First-principles data

Formula & Space group & Case & Functional & Remark & Result \\
\hline
reaction Ru(acac)2* → Ru(acac)* + acac* on Al/Ru-terminated RuAl(110) & - & acac: acetylacetonate & harmonic transition-state theory on RPBE//rev-vdW-DF2 & a much lower path may exist; DFT didn't follow the whole path & decadic logarithm of the forward rate coefficient in s⁻¹ at 200 °C -3.7; decadic logarithm of the forward rate coefficient in s⁻¹ at 300 °C -0.7; decadic logarithm of the forward rate coefficient in s⁻¹ at 400 °C 1.4; 300 °C reverse rate constant per site at unit coverages, log10(k/s⁻¹) -3.7 \\
HfO$_2$ on InGaZnO$_4$ (both amorphous) & - & O atom (bonded to 2 Hf at 1.98 Å with an angle of 169°; 1.0 Å from the defect's centre; 2.4 Å into the amorphous HfO2 from the interface) at an O vacancy (charge 0; 1.9 Å into the amorphous HfO2 from the interface) in a stack & HSE06 ΔSCF & atoms' shifts narrowly missed their lab check; one small model of the interface; includes a wider rearrangement of the stack; atoms move off their sites; the carrier is trapped on other atoms nearby & oxygen 1s binding energy minus its average over the interior of the amorphous HfO$_2$ lacking the defect -0.62 eV \\
hydroxylated (001) face of anatase-phase TiO$_2$ bearing 4.7 terminal OH groups per square nanometer & - & Si atom (in C7H20NSi, which has no bond to the surface; bonded to 3 C and N) of reacted SiMe3(NEt2) (turned into C7H20NSi (with H from the slab, with no bond to the surface)), adsorbate coverage of 0.78 per nm² & r²SCAN on r²SCAN+rVV10 geometries & the real surface's full reconstruction is left out; other products may be lower & net Bader charge of the silicon atom in the ground state 2.83 e; Bader charge on core-ionised Si, counting the hole's positive charge 1.97 e; increase in the adsorbate's Bader electron population with the core hole (an overestimate of the charge transfer) 0.07 \\
pristine Mo(110) slab & - & band of the rock of NH2 bonded to two Mo (mixed with the twist of NH2 bonded to two Mo; 2 modes per cell) at the reacting site after the step N2H4 → NH2* + NH2* (N2H4 dissociates at its N-N bond), computational cell 1.1 nm² in area & rev-vdW-DF2 & such values missed their lab check in r2SCAN+rVV10; the product may have lower forms & ω$_{harm}$ (intensity-weighted mean) 604 cm-1 \\
Mn segregant at the O-terminated Cu(111)/SiO$_2$(0001) coincidence interface (SiO$_2$ as α-quartz) & - & substitutional at the most loosely packed Cu site, 0.66 nm² per solute, 4:1 supercell matching, rotation 0°, in-plane strain in SiO$_2$ of 2.8% and 2.8% & r²SCAN & not checked against measurements; an idealized interface, with no sites tried inside the SiO2; the solute relaxes over 1 Å off that site & solute binding energy relative to a substitutional site in bulk Cu, negative if bound -1.38 eV \\
zinc-blende GaAs & F-43m & Ga on As's site next to S on As's site, charge 0, spin 1/2, about C1 symmetry, nucleus: Ga with 1 Ga at 2.38 Å, 2 As at 2.47 to 2.49 Å and 1 S at 2.52 Å, 2.38 Å from the atom with the most spin & DD-PBE0 on HSE06 geometries & sensitive to the k-mesh; the isotropic part lacks core polarization & A$_{iso}$(⁶⁹Ga) -42.2 MHz; ⁶⁹Ga anisotropic hyperfine parameter b (A∥ = a + 2b) 5.25 MHz \\
rutile GeO2 & P42/mnm & V migration by the interstitial mechanism, path: the lowest for long-range travel along one line, charge +2 & GGA-PBEsol & the supercell may bias an open shell's anisotropy; not checked against measurements & ∂E$_m$/∂ε$_{biax}$ in the (001) plane, tensile strain positive -114 meV/%; min. dE_m/dε over orientations (uniaxial stress ∥ [100], tensile ε > 0) -34 meV/%; largest (most positive) strain coefficient of the migration energy among orientations, under uniaxial tension along [100] -23 meV/% \\
sapphire (Al$_2$O$_3$) & - & Mg atom occupying an Al lattice site paired with an interstitial H atom, μ$_{tot}$(q = -1) = 1 μB, μ$_{tot}$(q = -2) = 0 μB, q = -1 in a metastable atomic configuration & DD-r²SCAN & one charge is never the lowest (negative U); the pair isn't bound at some charges; such values missed their lab check & emission linewidth at 0 K for hole capture by the -2 charge state 0.93 eV \\
(101) surface of α-cristobalite SiO$_2$ with a single-silanol density of 4.9 nm⁻² & - & surface O atom (bonded to Si, and to La of the adsorbate; level with the adsorbate-free surface's top heavy atom) beside the adsorbed product of the step O-La(C5H5)2* + O3 → O-La(C5H5)(C5H5O3)* (earlier: LaCp3 binds at O-H and loses Cp as CpH), adsorbate coverage of 0.61 per nm² & r²SCAN+rVV10 & the product may have lower forms & O–Si bond length 1.58 Å; O–La(ads) bond length 2.23 Å \\
Si & Fd-3m, #227 & As interstitial at the perfect screw dislocation, Burgers vector 1/2⟨110⟩, line along ⟨110⟩, core structure: glide set, reconstructed with a double period, one defect per 15.4 Å of line & r²SCAN & this method missed its lab check & defect–dislocation interaction energy, attraction counted as positive, Fermi energy 0.21 eV above the valence band edge 3.28 eV; defect–dislocation interaction energy, attraction counted as positive, Fermi energy 0.57 eV above the valence band edge 3.58 eV \\
ordered In$_{0.25}$Al$_{0.75}$As & P-43m, #215 & F atom occupying an As lattice site, alloy with ordered site occupancies & r²SCAN with HSE06 band edges & a charge may not be stable & acceptor ionization energy (0/-1) 1.99 eV; acceptor level (0/-1) below E$_c$ 0.16 eV; double acceptor level (-1/-2) above E$_v$ 2.00 eV; double acceptor level (-1/-2) below E$_c$ 0.15 eV \\
AlN & - & B atom occupying an Al lattice site paired with a Ge atom occupying an Al lattice site, charge +1, atom: B with 4 N at 1.64 to 1.78 Å, part of the defect & HSE06 ΔSCF on r²SCAN geometries & such values missed their lab check, which had only other elements & B 1s XPS chemical shift vs. B on the Al site (q = 0) 0.60 eV \\
substitutional Cl on the O site in amorphous Ga-Zn-O (Ga:Zn = 2:1) & - & Ga–O bond distances of 1.86, 1.92 and 2.02 Å at this oxygen site before the defect is introduced & HSE06 (relaxed in HSE06) & a learned potential made the glass; not checked against measurements; one site in one model & Fermi level, counted upwards from the conduction band minimum, at which the ion takes two electrons and parts into a neutral O vacancy and a distant ion (charge +1) 0.64 eV \\
solid Ce2(OtBu)8 & - & P21/c molecular crystal with 2 formula units in the primitive unit cell & rev-vdW-DF2 & - & average cerium–oxygen bond length 2.221 Å; average Ce-Ce separation across bridges 3.845 Å; shortest nonbonded H...H distance between molecules 2.28 Å; intermolecular d$_{min}$(C···H) 2.87 Å; shortest nonbonded C...C distance between molecules 3.62 Å \\
InN & - & Zr atom occupying an In lattice site, defect charge +1, conc. 1E20 cm-3, w/o free-carrier scattering, directional avg. & PBEsol (partly with r²SCAN force constants) + T-matrix and Boltzmann transport & the same calculation in r2SCAN missed its lab check on dopants that give free carriers; the defect's scattering is probably a little low; the host's gap nearly or wholly closes in this functional & lattice thermal conductivity κ$_L$ at room temperature for a boundary mean free path of 20 nm 10.6 W/mK; lattice thermal conductivity κ$_L$ at room temperature for a boundary mean free path of 100 nm 26.0 W/mK; lattice thermal conductivity κ$_L$ at room temperature for a boundary mean free path of 1000 nm 52.7 W/mK \\
amorphous phase of TiSi$_2$O$_6$ & - & one HCl molecule, at one cell's bottleneck, in a ring of 3 Ti, 3 Si and 6 O atoms, centred 2.05 Å from the nearest atom of the undisturbed glass, closest contact H to O 2.16 Å, at the transition state & r²SCAN+rVV10 & a learned potential made the glass; for the intact gas, which may also react with the glass & net Bader charge on the molecule 0.00 e; length of the intramolecular bond (r$_{intra}$) 1.285 Å; maximum displacement d$_{max}$ of any glass atom 0.64 Å; host strain energy 0.86 eV \\